Compound  Case  Method  Remark  Result
(OH + H)/Si(100)-(2×1) (one pair per dimer, all OH on one side of the row)  surface Si atom (bonded to O and 2 Si, and to F of the adsorbate; 1.5 Å below the adsorbate-free surface's top heavy atom) beside reacted SF6 (split into F4S (with no bond to the surface) and 2 × F (on Si)), 0.85 nm⁻² coverage  r2SCAN+rVV10  other products may be lower  Si–O bond length 1.64 Å; length of the Si–Si bond 2.34 Å; distance from surface Si to the bonded F atom of the adsorbate 1.61 Å
4H-SiC(0001):OH (all top Si atoms singly terminated)  surface Si atom (bonded to O and 2 C, and to F of the adsorbate; 1.4 Å below the adsorbate-free surface's top heavy atom) beside reacted F2 (split into F (on Si) and HF (with H from the slab, with no bond to the surface)), 1.02 nm⁻² coverage  r2SCAN+rVV10  an idealized termination; other products may be lower  Si–O bond length 1.60 Å; shortest Si-C bond distance 1.83 Å; max. Si-C bond distance 1.84 Å; distance from surface Si to the bonded F atom of the adsorbate 1.60 Å